Calculated properties

GGA-PBE run on Ta2GeTe (space group Imm2) (remark: doubtful: it includes the strain energy of another functional's geometry) finished: enthalpy of formation = 0.0 eV/atom
GGA-PBE run on ordered Zr0.5Ti0.5Si (space group Pmn2_1) (remark: doubtful: it includes the strain energy of another functional's geometry) finished: enthalpy of formation = -0.8 eV/atom
PET-MAD-S 1.6 (machine-learned potential) run on Mo4SeS3Te4, sheet finished: enthalpy of formation = -0.6 eV/atom
r²SCAN run on Cu2In2HfSnO8 (space group Imm2) finished: enthalpy of formation = -1.8 eV/atom
r²SCAN run on TiCd (space group P4/nmm) (remark: doubtful: it includes the strain energy of another functional's geometry) finished: enthalpy of formation = -0.1 eV/atom
GGA-PBE run on BaAu2PbO4 (space group C2/m) finished: enthalpy of formation = -1.0 eV/atom
LDA run on Ga5Al3N3As5 (space group P3m1) finished: enthalpy of formation = -0.3 eV/atom
SevenNet-0 (machine-learned potential) run on ordered Ga0.2Al0.8P (space group I-4) finished: enthalpy of formation = -0.6 eV/atom
TPSS run on Si5C4Ge (space group Imm2) (remark: doubtful: it includes the strain energy of another functional's geometry) finished: enthalpy of formation = -0.1 eV/atom
GGA-PBEsol run on ordered Hf0.4Zr0.2Ti0.4N (space group Imm2) (remark: doubtful: it includes the strain energy of another functional's geometry) finished: enthalpy of formation = -1.9 eV/atom
PET-OMat-S (machine-learned potential) run on ordered ZnS0.2Se0.4Te0.4 (space group Cm) finished: enthalpy of formation = -0.6 eV/atom
LDA run on Ag3Pt (space group Pm-3m) finished: enthalpy of formation = 0.0 eV/atom